DFT results

## m-HfO2, barium substituting for hafnium, total magnetic moment 1 μB for q = -1 and 0 μB for q = -2
DD-r²SCAN results
remark: one charge is never the lowest (negative U); such values missed their lab check
Eem^vert (e⁻ capture, initial q = -1): 2.88 eV
vertical photoionization energy for electron emission from charge state -2: 5.87 eV